| compound | space group | system | theory | remark | result |
|---|---|---|---|---|---|
| Ti2W3Ni | C2 | at 8 gigapascals | EAM (force field) | doubtful: it relaxed to a cell whose proportions differ from the given one's by over 8% | cell volume per atom 15.3 A^3/atom |
| In7Te | Fm-3m | ε = +1.6% along [111], all other strain components zero | HSE06 | - | theoretical E_gap 0.00 eV |